First-principles data

With r2SCAN+rVV10, we obtain for the band of the symmetric C-H stretch of CH3 bonded to C (mixed with the symmetric C-H stretch of CH2 bonded to C and O; one mode per cell) at the reacting site after the step O-H* + SiMe3(OEt) → O-SiMe2(OEt)* + CH4 on amorphous SiO2 surface with 4.1 OH groups per nm² (A_cell = 1.5 nm²) (remark: not checked against measurements; one small patch, and a learned potential made the glass; the product may have lower forms) an IR intensity per cell with the field normal to the surface of 0.1 km/mol.